Formula, Space group, System, Method, Result
ZrNb3Al2C2, P3m1, at 6 GPa, DFT-r2SCAN, DOS within ~0.2 eV of EF 0.356 states/eV per atom
TiWVN3, Imm2, -, DFT (LDA), DOS within ~0.2 eV of EF 0.611 states/eV per atom
HfZrNb2N4, P2/m, +1.6% biaxial strain in the (001) plane, DFT-PBEsol, DOS within ~0.2 eV of EF 0.354 states/eV per atom; E_strained − E_unstrained 7.786 meV/atom; average of the two in-plane principal stresses (tension taken as positive) 7.363 GPa
PdPt2, P-3m1, on the lattice of PdNi2, DFT-PBEsol, DOS within ~0.2 eV of EF 1.260 states/eV per atom; mean magnitude of the group velocity on the Fermi surface 4.858 10⁵ m/s
Ni3ZnSi, Pm-3m, -, WC, DOS within ~0.2 eV of EF 0.598 states/eV per atom
Ta3B2Si, P-3m1, +1.6% uniaxial strain along [0001], DFT-PBE, DOS within ~0.2 eV of EF 0.410 states/eV per atom
V3Pb, P63/mmc, on the lattice of V3Sn, DFT (LDA), DOS within ~0.2 eV of EF 1.392 states/eV per atom
VHf2S6, -, sheet, DFT-PBE, DOS within ~0.2 eV of EF 0.486 states/eV per atom; spin polarisation near the Fermi level 98.52 %; maximum atom-resolved spin moment 1.031 μB
Ag5CuSn2, Pmm2, +0.5% uniaxial strain along [010], DFT-PBE, DOS within ~0.2 eV of EF 0.287 states/eV per atom; E_strained − E_unstrained 0.062 meV/atom; uniaxial tensile stress (negative in compression) 0.318 GPa
yuanjiangite (AuSn), -, -, DFT-PBE, DOS within ~0.2 eV of EF 0.324 states/eV per atom; mean magnitude of the group velocity on the Fermi surface 11.40 10⁵ m/s
tungsten disilicide (WSi2), P6/mmm, -, DFT-PBE, DOS within ~0.2 eV of EF 0.413 states/eV per atom; mean magnitude of the group velocity on the Fermi surface 8.275 10⁵ m/s
CaCdPb, P-62m, -, WC, DOS within ~0.2 eV of EF 0.199 states/eV per atom
Hf2ZrCN2, I4/mmm, -, DFT-PBE, DOS within ~0.2 eV of EF 0.246 states/eV per atom
HfTiSi2, R-3m, -, DFT-PBE, DOS within ~0.2 eV of EF 0.249 states/eV per atom; mean magnitude of the group velocity on the Fermi surface 3.924 10⁵ m/s
GaB3N3P, P3m1, on the lattice of AlB3N3P, PBE+D3(BJ), DOS within ~0.2 eV of EF 0.177 states/eV per atom
Zr2TiC3, Immm, on the lattice of Nb2TiC3, DFT-PBEsol, DOS within ~0.2 eV of EF 0.144 states/eV per atom